formula; space group; case; theory; remark; specific surface energy [J/m²]
(101̄0)-oriented Re₂C surface; P6₃/mmc, No. 194; -; r²SCAN; -; 3.84
(213̄0)-oriented YHg₃ surface; P6₃/mmc, No. 194; -; r²SCAN; perhaps lowered by a distortion; 0.74
PdIn6Sn2; Amm2; (011) surface; r²SCAN+rVV10; -; 0.67
(101̄0)-oriented HfRuGa surface; P6̄2m, No. 189; -; PBEsol; -; 2.38
LiRhGeO4; Imma; (110) surface; r²SCAN; -; 1.30
(121)-oriented SrIn₂Se₄ surface; Fddd, No. 70; -; r²SCAN+rVV10; -; 0.51
LiCuZrTe3; C2/m; (20-1) surface; r²SCAN; -; 0.16
(101)-oriented Ag₂HgGeSe₃S surface; P1, No. 1; -; r²SCAN; perhaps lowered by a distortion; 0.32
(201)-oriented NbFe₃Ni₁₂ surface; P4/mmm, No. 123; -; r²SCAN; -; 2.66
(114)-oriented MnSn₄ surface; I4/mmm, No. 139; -; r²SCAN+rVV10; -; 0.76
(101̄2)-oriented VCrB₄ surface; P6/mmm, No. 191; -; r²SCAN; -; 2.28
(100)-oriented BiSc₄Te₃ surface; I4/mmm, No. 139; -; r²SCAN+rVV10; -; 0.58